First-principles data

DFT (r2SCAN) predicts that the (101) surface of GeO in P212121 has a surface energy of 0.39 J/m2. r2SCAN+rVV10 predicts that anti-K2NiF4-type Ca₄Sb₂O has a density of 3.95 g/cm³, an energy above competing phases of -73 meV/atom and a cohesive energy of 4.35 eV/atom. DFT (r2SCAN) gives the (120) surface of Ba3ZnAl4 in Pmmn a work function of 1.76 eV. DFT (r2SCAN) predicts that BaZn(CO₃)₂ in R3 has a shear modulus of 27 GPa and a Young's modulus of 73 GPa. RPBE gives the (100) surface of Mn11Pb8 in Pnma an adsorption energy of H by RPBE of -0.55 eV. r2SCAN+rVV10 gives the (11-22) surface of BaAl5 in P6/mmm a surface energy of 0.97 J/m2. r2SCAN+rVV10 gives Li₃BaMg in Cmcm a volume of 29.9 Å³/atom. DFT (r2SCAN) gives the (112̄1) facet of AuGaTe in P3̄m1 (remark: perhaps lowered by a distortion) a surface energy of 0.14 J/m2. DFT (LDA) predicts that the (001) surface of Ti2Si in I4/mcm has a work function of 4.66 eV. DFT (r2SCAN) gives Sn₆SiO₈ in F4̄3m an energy of formation of -1.67 eV/atom. DFT (r2SCAN) gives Sc4Pt3Cu in Pm a density of 9.36 g/cm³, an energy above competing phases of 19 meV/atom, a cohesive energy of 5.70 eV/atom and a states at Fermi level of 0.59 per eV per atom. BEEF-vdW, on RPBE's structures predicts that the (111) facet of HfZn₃ in Pm3̄m (slab: large) has an adsorption energy of H by BEEF-vdW of -0.34 eV, an adsorption energy of N by BEEF-vdW of -1.48 eV and an adsorption energy of H less that of N by BEEF-vdW of 1.14 eV. hybrid DFT (HSE06) gives LiNiSbO4 in Imma a theoretical least direct gap of 3.30 eV, a density of 5.34 g/cm³ and an energy above competing phases of -8 meV/atom. DFT (r2SCAN) gives the (130) facet of ScPdZn in Cmcm a surface energy of 1.31 J/m2. DFT (r2SCAN) gives Zr₂MoN₂ in P4/nmm a net moment of 0.00 μB/atom. DFT (r2SCAN) predicts that Y₃Rh₇Ge₄ in C2/m has a shear modulus of 68 GPa and a Young's modulus of 179 GPa. DFT (r2SCAN) predicts that zircon-type neodymium orthovanadate has a density of 4.94 g/cm³. r2SCAN+U gives tetragonal PbVO₃ a density of 7.42 g/cm³ and an energy above competing phases of 15 meV/atom. r2SCANh gives BaMg₂₈CdZn₂O₃₂ in I4/mmm a theoretical band gap of 4.14 eV. DFT (r2SCAN) predicts that Sr₄Nb₅O₁₅ in C2/m has a highest vibration at Γ, without the longitudinal shift of 754 cm⁻¹. DFT (r2SCAN) predicts that MnZn₁₅ in P6̄m2 has a density of 7.65 g/cm³, an energy above competing phases of 7 meV/atom, a cohesive energy of 1.60 eV/atom and a states at Fermi level of 0.21 per eV per atom. DFT (r2SCAN) gives L10 PdCd a net moment of 0.00 μB/atom. B3LYP gives BiIn₇Ga₂₄O₄₈ in Cm a density of 5.79 g/cm³ and an energy above competing phases of 100 meV/atom. r2SCAN+rVV10 gives diindium pentatelluride(II) in C2/c an energy of formation of -0.31 eV/atom. When In2Te5 (phase not stated) is measured, the formation enthalpy is -175.3 kJ/mol (298.15 K).